Calculated properties

formula & symmetry & system & functional & remark & result \\
\hline
2H-MoSeS & P63mc, no. 186 & - & r²SCAN+rVV10 and r²SCAN & - & strongest infrared line 353 cm-1; strongest infrared line's intensity 44.2 km/mol; total infrared intensity 69.4 km/mol; highest polar longitudinal frequency 442 cm-1 \\
silver manganese oxide (AgMnO2) & C2/m, no. 12 & at 600 K & r²SCAN+U & - & lattice thermal conductivity 10 W/(m K); isotopically pure lattice thermal conductivity 10 W/(m K); lattice thermal conductivity in 100 nm grains 7.2 W/(m K); lattice thermal diffusivity 3.3 mm²/s; isochoric heat capacity 3.09 MJ/(m³ K); heat capacity weighted anharmonic linewidth percent of frequency 4.5 \\
strontium cobalt tantalum oxide (Sr2CoTaO6) & Fm-3m, no. 225 & p-type carriers & r²SCAN+U + spin-orbit coupling & - & Seebeck coefficient at 600 K (doping 1e+18 per cm³) 902 μV/K; Seebeck coefficient at 600 K (doping 1e+19 per cm³) 704 μV/K; Seebeck coefficient at 600 K (doping 1e+20 per cm³) 506 μV/K; Seebeck coefficient at 600 K (doping 1e+21 per cm³) 309 μV/K \\
C11H10Cl2N4OZn & Fdd2, no. 43 & - & r²SCAN and r²SCAN+rVV10 & - & refractive indices for light polarised (along a) 1.698; refractive indices for light polarised (along b) 1.633; refractive indices for light polarised (along c) 1.633 \\
cesium terbium zinc selenide (CsTbZnSe3) & Cmcm, no. 63 & - & r²SCAN+rVV10 & - & rms displacement at 298 K (Cs, a) 0.132 Å; rms displacement at 298 K (Cs, b) 0.128 Å; rms displacement at 298 K (Cs, c) 0.180 Å; rms displacement at 298 K (Tb, a) 0.088 Å; rms displacement at 298 K (Tb, b) 0.121 Å; rms displacement at 298 K (Tb, c) 0.091 Å \\
tungsten molybdenum sulfide (W2MoS6) & P-6m2, no. 187 & - & DFT-HSE06 & - & electronic permittivity 10.1; refractive index 3.18; birefringence 1.427; reflectance below the gap 0.272; electronic polarisability 30.2 Å³ per formula unit \\
milotaite (PdSbSe) & - & - & PBEsol + spin-orbit coupling & - & plasma energy 3.2 eV; root mean square Fermi speed 0.43 ×10⁶ m/s; states of both spins at Fermi level 0.45 per eV per atom; electron phonon coupling lambda 0.37; transport electron phonon coupling 0.36; phonon energy below which half of the transport coupling lies 13 meV \\
MnTeO3 & Pnma, no. 62 & - & r²SCAN+U & - & mean phonon frequency (Mn) 168 cm-1; mean phonon frequency (Te) 182 cm-1; mean phonon frequency (O) 392 cm-1 \\
hafnium tantalum vanadium oxide (HfTaVO6) & P42nm, no. 102 & - & r²SCAN+U & - & rms displacement along one axis at 0 K (Hf) 0.029 Å; rms displacement along one axis at 0 K (Ta) 0.028 Å; rms displacement along one axis at 0 K (V) 0.037 Å; rms displacement along one axis at 0 K (O) 0.054 Å \\
ordered HfSe1.5S1.5 & Pm, no. 6 & p-type carriers & r²SCAN + spin-orbit coupling & The undoped crystal's own electrons and holes change the coefficient by 10 μV/K or more up to 10¹⁸ per cm³ at 600 K and up to 10¹⁹ at 900 K, and the second set's often at heavier doping and lower temperature too. Those values hang on the gap, and on giving electrons and holes the same relaxation time. r2SCAN usually makes a gap too narrow. HSE06 gives these bands a gap of 1.21 eV & Seebeck coefficient at 300 K (doping 1e+18 per cm³) 484 μV/K; Seebeck coefficient at 300 K (doping 1e+19 per cm³) 290 μV/K; Seebeck coefficient at 300 K (doping 1e+20 per cm³) 115 μV/K; Seebeck coefficient at 300 K (doping 1e+21 per cm³) 22 μV/K \\
In5P3S3 & Pmm2 & - & r²SCAN+rVV10 & - & isochoric specific heat at 298 K 0.326 J/(g K) \\
cesium platinum chloride (Cs2PtCl4) & P4/mmm, no. 123 & at 300 K & r²SCAN+rVV10 & - & lattice thermal conductivity 0.82 W/(m K); isotopically pure lattice thermal conductivity 0.82 W/(m K); lattice thermal conductivity in 100 nm grains 0.64 W/(m K); lattice thermal diffusivity 0.74 mm²/s; isochoric heat capacity 1.11 MJ/(m³ K); heat capacity weighted anharmonic linewidth percent of frequency 6.6 \\